According to HSE06 on r²SCAN geometries, a Ga atom (bonded to 4 O; to 5 O without the defect; 2.31 Å from the defect) at an O vacancy (charge +2; the missing O was bonded to 2 In, 1 Ga and 1 Zn; nearest metals Ga at 2.3 Å, In at 2.3 Å, In at 2.5 Å, Zn at 2.7 Å and In at 3.6 Å) in amorphous In-Ga-Zn oxide (In:Ga:Zn = 4:1:1) (remark: such values missed their lab check; a learned potential made the glass; includes a lasting rearrangement of the glass) has a quadrupole coupling C_Q of ⁷¹Ga of -8.5 MHz.
According to HSE06 on r²SCAN geometries, a Ga atom (bonded to 4 O; 3.98 Å from the defect) at an O vacancy holding two H (charge +2; as one H on metal and a hydroxyl; the missing O was bonded to 2 Ga and 1 Zn; nearest metals Ga at 1.7 Å, Zn at 1.9 Å, Ga at 2.5 Å, Ga at 3.1 Å and In at 3.5 Å) in amorphous indium gallium zinc oxide with an atomic ratio of In:Ga:Zn = 1:3:2 (remark: such values missed their lab check; a learned potential made the glass) has a quadrupole coupling C_Q of ⁷¹Ga of 9.9 MHz.
At the HSE06 on r²SCAN geometries level, a Ga atom (bonded to 4 O; 3.36 Å from the defect) at interstitial H (charge -1; as a hydroxyl; nearest metals Zn at 2.3 Å, Zn at 2.4 Å, Ga at 3.0 Å, In at 3.0 Å and Zn at 3.0 Å) in InGaZnO4 (amorphous, low density, 5.53 g/cm³) (remark: such values missed their lab check; a learned potential made the glass; metals trap two of the electrons, and in HSE06 such forms are almost never as stable as charge +1; includes a lasting rearrangement of the glass) shows a quadrupole coupling C_Q of ⁷¹Ga of 14.6 MHz.
According to r²SCAN, a Ga atom (bonded to 4 O; 3.50 Å from the defect) at an O vacancy (charge +2; the missing O was bonded to 3 Ga; nearest metals Ga at 2.3 Å, Ga at 2.4 Å, Ga at 2.7 Å, Ga at 3.0 Å and Ga at 3.3 Å) in Ga2O3 in the amorphous phase (remark: such values missed their lab check; a learned potential made the glass) has a quadrupole coupling C_Q of ⁷¹Ga of 32.0 MHz and a field-gradient asymmetry η of 0.16.
At the r²SCAN level, a Ga atom (bonded to 4 O; 2.86 Å from the defect) at an O vacancy holding one H (charge -1; as H on metal; the missing O was bonded to 2 Ga and 1 Zn; nearest metals Ga at 1.2 Å, Ga at 1.8 Å, Zn at 2.5 Å, Ga at 3.3 Å and Ga at 3.3 Å) in amorphous Ga-Zn mixed oxide with a molar Ga-to-Zn ratio of 5:1 (remark: such values missed their lab check; a learned potential made the glass; metals trap two of the electrons, and in HSE06 such forms are almost never as stable as charge +1) shows a quadrupole coupling C_Q of ⁷¹Ga of 28.3 MHz and a field-gradient asymmetry η of 0.52.
According to r²SCAN, a Ga atom (bonded to 5 O; 3.00 Å from the defect) at an O vacancy (charge +2; the missing O was bonded to 2 In and 1 Ga; nearest metals In at 2.1 Å, In at 2.7 Å, Ga at 3.0 Å, Ga at 3.1 Å and Ga at 3.2 Å) in amorphous In-Ga mixed oxide with a molar In-to-Ga ratio of 1:1 (remark: such values missed their lab check; a learned potential made the glass; includes a lasting rearrangement of the glass) has a quadrupole coupling C_Q of ⁷¹Ga of 16.1 MHz and a field-gradient asymmetry η of 0.34.
At the LAK on r²SCAN geometries level, a Ga atom (bonded to 4 O and 1 H; to 4 O without the defect; 1.78 Å from the defect) at an O vacancy holding two H (charge +2; as one H on metal and a hydroxyl; the missing O was bonded to 3 Ga; nearest metals Ga at 1.6 Å, Ga at 2.0 Å, Ga at 2.7 Å, Ga at 3.4 Å and Ga at 3.4 Å) in amorphous Ga-Zn oxide (Ga:Zn = 2:1) (remark: such values missed their lab check; a learned potential made the glass; includes a lasting rearrangement of the glass) shows a quadrupole coupling C_Q of ⁷¹Ga of 23.8 MHz.
At the HSE06 on r²SCAN geometries level, a Ga atom (bonded to 5 O; 3.54 Å from the defect) at interstitial H (charge -1; as H on metal; nearest metals In at 2.0 Å, Ga at 2.1 Å, In at 2.2 Å, Ga at 2.6 Å and Ga at 3.0 Å) in amorphous indium gallium zinc oxide with an atomic ratio of In:Ga:Zn = 2:2:1 (remark: such values missed their lab check; a learned potential made the glass; usually not the lowest form at this charge) shows a quadrupole coupling C_Q of ⁷¹Ga of -11.0 MHz.
According to r²SCAN with semicore states, a Ga atom (bonded to 4 O at 1.84 to 1.87 Å) in amorphous In-Ga oxide (In:Ga = 1:5) (defect-free, quenched sample 1) (remark: such values missed their lab check; a learned potential made the glass) has a quadrupole coupling C_Q of ⁷¹Ga of -20.3 MHz.
According to HSE06 on r²SCAN geometries, a Ga atom (bonded to 4 O; to 5 O without the defect; 3.53 Å from the defect) at an O vacancy (charge 0; the missing O was bonded to 1 In and 2 Ga; nearest metals Ga at 1.6 Å, Ga at 1.8 Å, In at 2.2 Å, Ga at 3.2 Å and Ga at 3.5 Å) in amorphous In-Ga oxide (In:Ga = 1:2) (remark: such values missed their lab check; a learned potential made the glass) has a quadrupole coupling C_Q of ⁷¹Ga of -28.3 MHz.
According to r²SCAN, a Ga atom (bonded to 4 O; 3.18 Å from the defect) at interstitial H (charge -1; as H on metal; nearest metals In at 1.8 Å, In at 1.9 Å, Ga at 2.8 Å, Ga at 3.2 Å and In at 3.5 Å) in amorphous In-Ga mixed oxide with a molar In-to-Ga ratio of 3:1 (remark: such values missed their lab check; a learned potential made the glass; usually not the lowest form at this charge) has a quadrupole coupling C_Q of ⁷¹Ga of -20.0 MHz and a field-gradient asymmetry η of 0.31.
According to LAK on r²SCAN geometries, a Ga atom (bonded to 4 O; 3.37 Å from the defect) at interstitial H (charge +1; as a hydroxyl; nearest metals Ga at 2.5 Å, In at 2.7 Å, Ga at 2.8 Å, In at 3.1 Å and Ga at 3.2 Å) in amorphous In-Ga-Zn oxide (In:Ga:Zn = 1:4:1) (remark: such values missed their lab check; a learned potential made the glass) has a quadrupole coupling C_Q of ⁷¹Ga of 11.9 MHz.